Calculated properties

DLPNO-CCSD(T)/CBS//B3LYP-D4 plus ωB97M-V/SMD solvation run on AcOOH-mediated oxidation of the silicon model compound Si(SiH3)(OH)2–SiH3 at its Si–Si bond in water, 3 extra explicit H2O, [etchant] = 1 M, multistep oxidation pathway (remark: this method missed its lab check) finished: Gibbs energy of the reactant complex relative to the separated reactants (25 °C) = 14.5 kJ/mol, Gibbs energy of the first transition state relative to the separated reactants (Si-O forms and 3 H transfers, 25 °C) = 80.5 kJ/mol, Gibbs energy of the intermediate relative to the separated reactants (adduct, 25 °C) = 49.8 kJ/mol, Gibbs energy of the second transition state relative to the separated reactants (2 Si-O bonds form, Si-Si breaks and O-O breaks, 25 °C) = 70.2 kJ/mol, Gibbs energy of the product complex relative to the separated reactants (25 °C) = -541.3 kJ/mol
ωB97M-V/C-PCM//B3LYP-D4 run on aqueous reaction of HF with Si(NH2)3–NH2 (a molecular model of silicon nitride) to cleave the Si–N linkage, associative attack at 1 molar etchant, with 3 more water molecules included explicitly (remark: this method missed its lab check) finished: Gibbs energy of the reactant complex relative to the separated reactants (25 °C) = 13.2 kJ/mol, Gibbs energy of the first transition state relative to the separated reactants (Si-F forms, 25 °C) = 18.0 kJ/mol, Gibbs energy of the intermediate relative to the separated reactants (adduct, 25 °C) = -35.7 kJ/mol, Gibbs energy of the second transition state relative to the separated reactants (Si-N breaks, 25 °C) = -22.2 kJ/mol, Gibbs energy of the product complex relative to the separated reactants (25 °C) = -93.0 kJ/mol
ωB97M-V/SMD//B3LYP-D4 run on Si–C bond-breaking reaction of SiF3-CH2SiH3 (a cluster modeling SiC or SiCO) with OH⁻ in water, associative attack at 1 molar etchant, with 3 more water molecules included explicitly (remark: this method missed its lab check) finished: Gibbs energy of the reactant complex relative to the separated reactants (25 °C) = 29.9 kJ/mol, Gibbs energy of the intermediate relative to the separated reactants (adduct, 25 °C) = -57.3 kJ/mol, Gibbs energy of the second transition state relative to the separated reactants (Si-O forms, Si-C breaks and H transfer, 25 °C) = 80.3 kJ/mol, Gibbs energy of the product complex relative to the separated reactants (25 °C) = -147.9 kJ/mol
r2SCAN-D4/SMD//B3LYP-D4 run on In–N bond cleavage in In(OH)2(H2O)-NH2 (a cluster model of InN) by H3PO4 in aqueous solution, 1 M etchant, 3 more waters treated explicitly, bond from the metal to the incoming group forms first (remark: this method missed its lab check; includes the metal's uptake of water; the metal may hold too few waters) finished: Gibbs energy of the reactant complex relative to the separated reactants (25 °C) = -49.7 kJ/mol, Gibbs energy of the first transition state relative to the separated reactants (In-O forms, 25 °C) = -42.9 kJ/mol, Gibbs energy of the intermediate relative to the separated reactants (with the bond whole and a new group other than water on the metal, 25 °C) = -85.5 kJ/mol, Gibbs energy of the second transition state relative to the separated reactants (In-N breaks, 25 °C) = -23.6 kJ/mol, Gibbs energy of the product complex relative to the separated reactants (25 °C) = -62.5 kJ/mol
LC-ωPBE-D3(BJ)/SMD//B3LYP-D4 run on aqueous cleavage of the Si-O bond of Si(OSiH3)F2-OSiH3 (a cluster model of SiO2) by water (helped by acetic acid), associative attack at 1 molar etchant, with 3 more water molecules included explicitly (remark: this method missed its lab check) finished: Gibbs energy of the reactant complex relative to the separated reactants (25 °C) = 28.4 kJ/mol, Gibbs energy of the first transition state relative to the separated reactants (Si-O forms, 25 °C) = 45.8 kJ/mol, Gibbs energy of the first intermediate relative to the separated reactants (adduct, 25 °C) = 23.7 kJ/mol, Gibbs energy of the second transition state relative to the separated reactants (2 H transfers, 25 °C) = 40.8 kJ/mol, Gibbs energy of the second intermediate relative to the separated reactants (adduct, 25 °C) = 30.1 kJ/mol, Gibbs energy of the third transition state relative to the separated reactants (H transfer, 25 °C) = 37.5 kJ/mol
ωB97M-V/C-PCM//B3LYP-D4 run on H3O⁺-mediated Ga–P bond hydrolysis in Ga(OH)2(H2O)–PH2 (GaP cluster model) in aqueous solution, with 6 extra water molecules treated explicitly, 1 mol L⁻¹ etchant, via hydrolysis (remark: this method missed its lab check; includes the metal's uptake of water; the metal may hold too few waters) finished: Gibbs energy of the reactant complex relative to the separated reactants (25 °C) = -42.9 kJ/mol, Gibbs energy of the first transition state relative to the separated reactants (2 H transfers, 25 °C) = 31.2 kJ/mol, Gibbs energy of the intermediate relative to the separated reactants (with the bond whole and no new group other than water on the metal, 25 °C) = -20.5 kJ/mol, Gibbs energy of the product complex relative to the separated reactants (25 °C) = -33.0 kJ/mol
PBE0-D3(BJ)/SMD//B3LYP-D4 run on the aqueous cleavage of the Si-N bond of Si(NH2)2-NH in the ring Si(NH2)2NH(SiH2NH)2 (a cluster model of silicon nitride) by water, 3 further explicit waters, in pure water, associative path (remark: this method missed its lab check) finished: Gibbs energy of the reactant complex relative to the separated reactants (25 °C) = 6.1 kJ/mol, Gibbs energy of the first transition state relative to the separated reactants (Si-O forms, 25 °C) = 73.3 kJ/mol, Gibbs energy of the first intermediate relative to the separated reactants (adduct, 25 °C) = -0.2 kJ/mol, Gibbs energy of the second transition state relative to the separated reactants (H transfer, 25 °C) = 25.3 kJ/mol, Gibbs energy of the second intermediate relative to the separated reactants (adduct, 25 °C) = 26.6 kJ/mol, Gibbs energy of the product complex relative to the separated reactants (25 °C) = -40.2 kJ/mol
PBE0-D3(BJ)/SMD//B3LYP-D4 run on reaction of the OH⁻ ion with Ge(SiH3)(OH)2-H (a cluster model of SiGe) in water that breaks the Ge-H bond, associative attack at 1 molar etchant, with 3 more water molecules included explicitly (remark: this method missed its lab check) finished: Gibbs energy of the reactant complex relative to the separated reactants (25 °C) = 10.8 kJ/mol, Gibbs energy of the first transition state relative to the separated reactants (Ge-O forms and H transfer, 25 °C) = 28.0 kJ/mol, Gibbs energy of the first intermediate relative to the separated reactants (adduct, 25 °C) = 26.4 kJ/mol, Gibbs energy of the second transition state relative to the separated reactants (Ge-H breaks, 25 °C) = 83.7 kJ/mol, Gibbs energy of the second intermediate relative to the separated reactants (with the bond broken and a new group on the center, 25 °C) = 75.8 kJ/mol, Gibbs energy of the third transition state relative to the separated reactants (H transfer, 25 °C) = 79.1 kJ/mol
PBE0-D3(BJ)/SMD//B3LYP-D4 run on the aqueous cleavage of the Si-H bond of Si(GeH3)2F-H (a cluster model of SiGe) by HF2⁻, 3 further explicit waters, etchant at 1 mol/L, associative path (remark: this method missed its lab check) finished: Gibbs energy of the reactant complex relative to the separated reactants (25 °C) = 27.5 kJ/mol, Gibbs energy of the first intermediate relative to the separated reactants (adduct, 25 °C) = 18.9 kJ/mol, Gibbs energy of the second transition state relative to the separated reactants (Si-F forms and H transfer, 25 °C) = 62.6 kJ/mol, Gibbs energy of the second intermediate relative to the separated reactants (adduct, 25 °C) = 55.3 kJ/mol, Gibbs energy of the third transition state relative to the separated reactants (Si-H breaks and H transfer, 25 °C) = 60.4 kJ/mol, Gibbs energy of the product complex relative to the separated reactants (25 °C) = -67.4 kJ/mol
PBE0-D3(BJ)/SMD//B3LYP-D4 run on aqueous oxidation of the Si-H bond of Si(OSiH3)3-H (a cluster model of silicon's native oxide) by HO2⁻, 3 extra explicit H2O, [etchant] = 1 M, multistep oxidation pathway (remark: this method missed its lab check) finished: Gibbs energy of the reactant complex relative to the separated reactants (25 °C) = 29.6 kJ/mol, Gibbs energy of the first transition state relative to the separated reactants (Si-O forms, 25 °C) = 40.7 kJ/mol, Gibbs energy of the intermediate relative to the separated reactants (adduct, 25 °C) = 6.6 kJ/mol, Gibbs energy of the second transition state relative to the separated reactants (H-O forms, Si-H breaks, O-O breaks and H transfer, 25 °C) = 50.6 kJ/mol, Gibbs energy of the product complex relative to the separated reactants (25 °C) = -455.4 kJ/mol
ωB97M-V/C-PCM//B3LYP-D4 run on cleavage of the silicon–chlorine bond by aqueous F⁻ on a halogen-etched silicon surface modeled as a Si(SiH3)3–Cl cluster, 1 further explicit water, etchant at 1 mol/L, associative path (remark: this method missed its lab check; with so few waters the separated reactants lie too high, so the etchant seems too reactive) finished: Gibbs energy of the reactant complex relative to the separated reactants (25 °C) = 19.4 kJ/mol, Gibbs energy of the intermediate relative to the separated reactants (adduct, 25 °C) = -75.9 kJ/mol, Gibbs energy of the product complex relative to the separated reactants (25 °C) = -79.3 kJ/mol
PBE0-D3(BJ)/SMD//B3LYP-D4 run on Si–O bond cleavage in SiF3-OSi(OH)3 (a cluster model of SiO2) by H3PO4 in aqueous solution, associative attack at 1 molar etchant, with 3 more water molecules included explicitly (remark: this method missed its lab check) finished: Gibbs energy of the reactant complex relative to the separated reactants (25 °C) = 12.5 kJ/mol, Gibbs energy of the first transition state relative to the separated reactants (Si-O forms and H transfer, 25 °C) = 15.9 kJ/mol, Gibbs energy of the first intermediate relative to the separated reactants (adduct, 25 °C) = 3.6 kJ/mol, Gibbs energy of the second transition state relative to the separated reactants (Si-O forms, 25 °C) = 33.6 kJ/mol, Gibbs energy of the second intermediate relative to the separated reactants (adduct, 25 °C) = 20.2 kJ/mol, Gibbs energy of the third intermediate relative to the separated reactants (adduct, 25 °C) = 21.8 kJ/mol
ωB97M-V/SMD//B3LYP-D4 run on acid-promoted hydrolysis of the Si–C linkage in Si(OH)3–CH2SiH3 (model compound for SiC or SiCO) with aqueous H3O⁺, 1 further explicit water, etchant at 1 mol/L, dissociative path (remark: this method missed its lab check; with so few waters the separated reactants lie too high, so the etchant seems too reactive) finished: Gibbs energy of the reactant complex relative to the separated reactants (25 °C) = 23.1 kJ/mol, Gibbs energy of the first transition state relative to the separated reactants (H transfer, 25 °C) = 152.0 kJ/mol, Gibbs energy of the first intermediate relative to the separated reactants (with the bond whole, 25 °C) = 122.4 kJ/mol, Gibbs energy of the second intermediate relative to the separated reactants (with the bond broken and nothing in its place, 25 °C) = 101.2 kJ/mol, Gibbs energy of the product complex relative to the separated reactants (25 °C) = -32.9 kJ/mol
LC-ωPBE-D3(BJ)/SMD//B3LYP-D4 run on aqueous cleavage of the Si-O bond of Si(OSi(OH)3)(OH)2-OSi(OH)3 (a cluster model of SiO2) by HF with H3O⁺, 3 additional explicit water molecules, 1 M preassociated etchant, associative pathway (remark: this method missed its lab check) finished: Gibbs energy of the reactant complex relative to the separated reactants (25 °C) = 16.8 kJ/mol, Gibbs energy of the first transition state relative to the separated reactants (Si-F forms and H transfer, 25 °C) = 58.7 kJ/mol, Gibbs energy of the first intermediate relative to the separated reactants (adduct, 25 °C) = 28.1 kJ/mol, Gibbs energy of the second intermediate relative to the separated reactants (adduct, 25 °C) = 48.0 kJ/mol, Gibbs energy of the third intermediate relative to the separated reactants (adduct, 25 °C) = 41.9 kJ/mol, Gibbs energy of the fourth transition state relative to the separated reactants (Si-O breaks, 25 °C) = 44.9 kJ/mol
r2SCAN-D4/SMD//B3LYP-D4 run on Ge–Si oxidation reaction between HO2⁻ and the Ge(SiH3)2(OH)–SiH3 molecular cluster model of SiGe in aqueous solution, 3 extra explicit H2O, [etchant] = 1 M, multistep oxidation pathway (remark: this method missed its lab check) finished: Gibbs energy of the reactant complex relative to the separated reactants (25 °C) = 0.5 kJ/mol, Gibbs energy of the first transition state relative to the separated reactants (Si-O forms, 25 °C) = 21.3 kJ/mol, Gibbs energy of the first intermediate relative to the separated reactants (with the bond whole, 25 °C) = 0.6 kJ/mol, Gibbs energy of the second transition state relative to the separated reactants (Ge-Si breaks, 25 °C) = 11.2 kJ/mol, Gibbs energy of the second intermediate relative to the separated reactants (with the bond broken and nothing in its place, 25 °C) = -2.4 kJ/mol, Gibbs energy of the third transition state relative to the separated reactants (Ge-O forms and O-O breaks, 25 °C) = 3.4 kJ/mol
LC-ωPBE-D3(BJ)/SMD//B3LYP-D4 run on the aqueous oxidation of the Si-Si bond of SiH2(SiH3)-SiH3 (a cluster model of silicon) by H2O2, 3 further explicit waters, etchant at 1 mol/L, multistep oxidation (remark: this method missed its lab check) finished: Gibbs energy of the reactant complex relative to the separated reactants (25 °C) = 30.4 kJ/mol, Gibbs energy of the first transition state relative to the separated reactants (Si-O forms and 2 H transfers, 25 °C) = 112.9 kJ/mol, Gibbs energy of the intermediate relative to the separated reactants (with the bond whole, 25 °C) = 114.9 kJ/mol, Gibbs energy of the second transition state relative to the separated reactants (Si-O forms, Si-Si breaks, O-O breaks and H transfer, 25 °C) = 153.9 kJ/mol, Gibbs energy of the product complex relative to the separated reactants (25 °C) = -452.4 kJ/mol
ωB97M-V/C-PCM//B3LYP-D4 run on Si–N bond cleavage by aqueous OH⁻ in the silicon nitride cluster model Si(NH2)2F-NHSiH3, associative attack at 1 molar etchant, with 4 more water molecules included explicitly (remark: this method missed its lab check) finished: Gibbs energy of the reactant complex relative to the separated reactants (25 °C) = 32.4 kJ/mol, Gibbs energy of the first transition state relative to the separated reactants (Si-O forms, 25 °C) = 58.7 kJ/mol, Gibbs energy of the first intermediate relative to the separated reactants (adduct, 25 °C) = -10.0 kJ/mol, Gibbs energy of the second transition state relative to the separated reactants (H transfer, 25 °C) = 24.6 kJ/mol, Gibbs energy of the second intermediate relative to the separated reactants (adduct, 25 °C) = 25.9 kJ/mol, Gibbs energy of the product complex relative to the separated reactants (25 °C) = -24.4 kJ/mol
LC-ωPBE-D3(BJ)/SMD//B3LYP-D4 run on aqueous Ge(OH)3-OGe(OH)3 + H2O2 reaction (Ge–O cleaved, etchant O–O bond preserved, GeO2 cluster model), associative attack at 1 molar etchant, with 3 more water molecules included explicitly (remark: this method missed its lab check) finished: Gibbs energy of the reactant complex relative to the separated reactants (25 °C) = 14.4 kJ/mol, Gibbs energy of the first intermediate relative to the separated reactants (adduct, 25 °C) = 52.9 kJ/mol, Gibbs energy of the second intermediate relative to the separated reactants (adduct, 25 °C) = 48.9 kJ/mol, Gibbs energy of the third transition state relative to the separated reactants (Ge-O breaks, 25 °C) = 53.9 kJ/mol, Gibbs energy of the product complex relative to the separated reactants (25 °C) = 40.3 kJ/mol
PBE0-D3(BJ)/SMD//B3LYP-D4 run on In–Sb bond cleavage in InCl2(H2O)-SbH2 (a cluster model of InSb) by HBr in aqueous solution, explicit solvation by 3 extra waters, 1 molar etchant in preassociated form, bond from metal to entering group formed first (remark: this method missed its lab check; includes the metal's uptake of water; the metal may hold too few waters) finished: Gibbs energy of the reactant complex relative to the separated reactants (25 °C) = 14.9 kJ/mol, Gibbs energy of the first transition state relative to the separated reactants (In-Br forms, 25 °C) = 27.0 kJ/mol, Gibbs energy of the first intermediate relative to the separated reactants (with the bond whole and a new group other than water on the metal, 25 °C) = -20.4 kJ/mol, Gibbs energy of the second transition state relative to the separated reactants (H transfer, 25 °C) = 61.1 kJ/mol, Gibbs energy of the second intermediate relative to the separated reactants (with the bond whole and a new group other than water on the metal, 25 °C) = 33.1 kJ/mol, Gibbs energy of the third transition state relative to the separated reactants (In-Sb breaks, 25 °C) = 41.1 kJ/mol
r2SCAN-D4/SMD//B3LYP-D4 run on the aqueous cleavage of the Si-N bond of Si(OH)3-NHSi(CH3)3 (a cluster model of SiCN) by OH⁻, 3 further explicit waters, etchant at 1 mol/L, associative path (remark: this method missed its lab check) finished: Gibbs energy of the reactant complex relative to the separated reactants (25 °C) = -10.3 kJ/mol, Gibbs energy of the first transition state relative to the separated reactants (Si-O forms, 25 °C) = 41.1 kJ/mol, Gibbs energy of the first intermediate relative to the separated reactants (adduct, 25 °C) = 24.4 kJ/mol, Gibbs energy of the second transition state relative to the separated reactants (H transfer, 25 °C) = 42.7 kJ/mol, Gibbs energy of the second intermediate relative to the separated reactants (adduct, 25 °C) = 26.6 kJ/mol, Gibbs energy of the third transition state relative to the separated reactants (Si-N breaks and H transfer, 25 °C) = 29.0 kJ/mol
PBE0-D3(BJ)/SMD//B3LYP-D4 run on Si–H bond-breaking reaction of SiGe with HF in aqueous media (cluster model: SiH(GeH3)F–H), associative attack at 1 molar etchant, with 3 more water molecules included explicitly (remark: this method missed its lab check) finished: Gibbs energy of the reactant complex relative to the separated reactants (25 °C) = 29.9 kJ/mol, Gibbs energy of the first transition state relative to the separated reactants (Si-F forms, 25 °C) = 32.7 kJ/mol, Gibbs energy of the intermediate relative to the separated reactants (adduct, 25 °C) = 26.9 kJ/mol, Gibbs energy of the second transition state relative to the separated reactants (Si-H breaks and H transfer, 25 °C) = 57.2 kJ/mol, Gibbs energy of the product complex relative to the separated reactants (25 °C) = -54.2 kJ/mol
ωB97M-V/SMD//B3LYP-D4 run on aqueous cleavage of the B-O bond of [B(OH)F2-OSiH3]⁻ (a cluster model of borosilicate glass) by HF, dissociative mechanism, 3 additional explicit waters, etchant concentration 1 mol/L (remark: this method missed its lab check) finished: Gibbs energy of the reactant complex relative to the separated reactants (25 °C) = 14.8 kJ/mol, Gibbs energy of the first transition state relative to the separated reactants (B-O breaks and H transfer, 25 °C) = 70.2 kJ/mol, Gibbs energy of the intermediate relative to the separated reactants (with the bond broken and nothing in its place, 25 °C) = 64.8 kJ/mol, Gibbs energy of the product complex relative to the separated reactants (25 °C) = 1.3 kJ/mol
PBE0-D3(BJ)/SMD//B3LYP-D4 run on the aqueous cleavage of the Si-Si bond of SiH(OH)-SiH2 in the ring SiH(OH)(SiH2)3 (a cluster model of amorphous silicon) by HF2⁻, 3 further explicit waters, etchant at 1 mol/L, associative path (remark: this method missed its lab check) finished: Gibbs energy of the reactant complex relative to the separated reactants (25 °C) = 20.9 kJ/mol, Gibbs energy of the first transition state relative to the separated reactants (Si-F forms, 25 °C) = 50.3 kJ/mol, Gibbs energy of the first intermediate relative to the separated reactants (adduct, 25 °C) = 26.1 kJ/mol, Gibbs energy of the second transition state relative to the separated reactants (Si-Si breaks, 25 °C) = 30.8 kJ/mol, Gibbs energy of the second intermediate relative to the separated reactants (with the bond broken and a new group on the center, 25 °C) = 0.4 kJ/mol, Gibbs energy of the third transition state relative to the separated reactants (2 H transfers, 25 °C) = 6.9 kJ/mol
ωB97M-V/SMD//B3LYP-D4 run on Sn–O bond cleavage by HCl in the tin silicate cluster model Sn(OH)3-OSi(OH)3 in aqueous solution, explicit solvation by 3 extra waters, 1 molar etchant in preassociated form, bond from metal to entering group formed first (remark: this method missed its lab check; includes the metal's uptake of water; the metal may hold too few waters; forms with a further bridge, which can be much lower, were left out) finished: Gibbs energy of the reactant complex relative to the separated reactants (25 °C) = -68.2 kJ/mol, Gibbs energy of the first transition state relative to the separated reactants (Sn-Cl forms, 25 °C) = -33.3 kJ/mol, Gibbs energy of the first intermediate relative to the separated reactants (with the bond whole and a new group other than water on the metal, 25 °C) = -89.1 kJ/mol, Gibbs energy of the second transition state relative to the separated reactants (2 H transfers, 25 °C) = -50.7 kJ/mol, Gibbs energy of the second intermediate relative to the separated reactants (with the bond whole and a new group other than water on the metal, 25 °C) = -57.7 kJ/mol, Gibbs energy of the third transition state relative to the separated reactants (Sn-O breaks, 25 °C) = -37.6 kJ/mol
ωB97M-V/C-PCM//B3LYP-D4 run on Si–Sn bond cleavage in SiH3-SnH3 (a cluster model of SiGeSn) by HF in aqueous solution, associative attack at 1 molar etchant, with 3 more water molecules included explicitly (remark: this method missed its lab check) finished: Gibbs energy of the reactant complex relative to the separated reactants (25 °C) = 43.3 kJ/mol, Gibbs energy of the first transition state relative to the separated reactants (Si-F forms and 2 H transfers, 25 °C) = 72.5 kJ/mol, Gibbs energy of the first intermediate relative to the separated reactants (adduct, 25 °C) = 72.9 kJ/mol, Gibbs energy of the second intermediate relative to the separated reactants (with the bond broken and a new group on the center, 25 °C) = 69.6 kJ/mol, Gibbs energy of the third transition state relative to the separated reactants (2 H transfers, 25 °C) = 65.9 kJ/mol, Gibbs energy of the product complex relative to the separated reactants (25 °C) = -32.8 kJ/mol
DLPNO-CCSD(T)/CBS//B3LYP-D4 plus ωB97M-V/SMD solvation run on the aqueous cleavage of the Si-O bond of Si(CH3)3-OSi(OH)3 (a cluster model of a silylated oxide or low-k film) by HF2⁻, 3 further explicit waters, etchant at 1 mol/L, associative path (remark: this method missed its lab check) finished: Gibbs energy of the reactant complex relative to the separated reactants (25 °C) = 14.4 kJ/mol, Gibbs energy of the intermediate relative to the separated reactants (adduct, 25 °C) = 93.0 kJ/mol, Gibbs energy of the product complex relative to the separated reactants (25 °C) = 17.8 kJ/mol
PBE0-D3(BJ)/SMD//B3LYP-D4 run on aqueous cleavage of the Si-As bond of Si(OH)3-AsH2 (a cluster model of arsenic-doped silicon) by HF, associative attack at 1 molar etchant, with 3 more water molecules included explicitly (remark: this method missed its lab check) finished: Gibbs energy of the reactant complex relative to the separated reactants (25 °C) = 16.1 kJ/mol, Gibbs energy of the first transition state relative to the separated reactants (Si-F forms, 25 °C) = 58.6 kJ/mol, Gibbs energy of the first intermediate relative to the separated reactants (adduct, 25 °C) = 39.0 kJ/mol, Gibbs energy of the second transition state relative to the separated reactants (Si-As breaks, 25 °C) = 54.7 kJ/mol, Gibbs energy of the second intermediate relative to the separated reactants (with the bond broken and a new group on the center, 25 °C) = 33.3 kJ/mol, Gibbs energy of the product complex relative to the separated reactants (25 °C) = -76.8 kJ/mol
r2SCAN-D4/SMD//B3LYP-D4 run on In–Sb bond cleavage in In(OH)2(H2O)-SbH2 (a cluster model of InSb) by H3PO4 in aqueous solution, 1 M etchant, 3 more waters treated explicitly, bond from the metal to the incoming group forms first (remark: this method missed its lab check; includes the metal's uptake of water; the metal may hold too few waters) finished: Gibbs energy of the reactant complex relative to the separated reactants (25 °C) = -57.2 kJ/mol, Gibbs energy of the first transition state relative to the separated reactants (In-O forms, 25 °C) = -32.2 kJ/mol, Gibbs energy of the first intermediate relative to the separated reactants (with the bond whole and a new group other than water on the metal, 25 °C) = -74.2 kJ/mol, Gibbs energy of the second transition state relative to the separated reactants (2 H transfers, 25 °C) = 39.9 kJ/mol, Gibbs energy of the second intermediate relative to the separated reactants (with the bond whole and a new group other than water on the metal, 25 °C) = -0.8 kJ/mol, Gibbs energy of the third transition state relative to the separated reactants (In-Sb breaks, 25 °C) = 9.2 kJ/mol
ωB97M-V/C-PCM//B3LYP-D4 run on aqueous cleavage of the Sn-O bond of Sn(CH3)(OH)2-OSn(OH)2CH3 (a cluster model of a tin-oxo resist) by Cl⁻, 1 M etchant, 3 more waters treated explicitly, bond from the metal to the incoming group forms first (remark: this method missed its lab check; includes the metal's uptake of water; the metal may hold too few waters; forms with a further bridge, which can be much lower, were left out) finished: Gibbs energy of the reactant complex relative to the separated reactants (25 °C) = 8.0 kJ/mol, Gibbs energy of the intermediate relative to the separated reactants (with the bond whole and a new group other than water on the metal, 25 °C) = -36.2 kJ/mol, Gibbs energy of the second transition state relative to the separated reactants (Sn-O breaks, 25 °C) = -0.5 kJ/mol, Gibbs energy of the product complex relative to the separated reactants (25 °C) = -9.5 kJ/mol
LC-ωPBE-D3(BJ)/SMD//B3LYP-D4 run on the aqueous cleavage of the Si-Si bond of SiF-Si under the dimer of a nine-atom cage cut from Si(100) and capped with H (a cluster model of silicon) by water, 3 further explicit waters, in pure water, direct path with no adduct (remark: this method missed its lab check) finished: Gibbs energy of the reactant complex relative to the separated reactants (25 °C) = 24.1 kJ/mol, Gibbs energy of the intermediate relative to the separated reactants (with the bond broken and a new group on the center, 25 °C) = 86.8 kJ/mol, Gibbs energy of the second transition state relative to the separated reactants (2 H transfers, 25 °C) = 82.5 kJ/mol, Gibbs energy of the product complex relative to the separated reactants (25 °C) = -63.3 kJ/mol
ωB97M-V/SMD//B3LYP-D4 run on Ge-H oxidation of GeH(GeH3)2-H (Ge cluster model) by H2O2(aq), one-step oxidation pathway at c_etchant = 1 M, model with 4 additional explicit H₂O (remark: this method missed its lab check) finished: Gibbs energy of the reactant complex relative to the separated reactants (25 °C) = 26.7 kJ/mol, Gibbs energy of the product complex relative to the separated reactants (25 °C) = -336.5 kJ/mol
LC-ωPBE-D3(BJ)/SMD//B3LYP-D4 run on the aqueous cleavage of the Si-Si bond of Si(SiH3)F2-SiH3 (a cluster model of silicon) by HF, no further explicit waters, etchant at 1 mol/L, direct path with no adduct (remark: this method missed its lab check) finished: Gibbs energy of the reactant complex relative to the separated reactants (25 °C) = 22.8 kJ/mol, Gibbs energy of the transition state relative to the separated reactants (Si-F forms, Si-Si breaks and H transfer, 25 °C) = 167.7 kJ/mol, Gibbs energy of the product complex relative to the separated reactants (25 °C) = -117.5 kJ/mol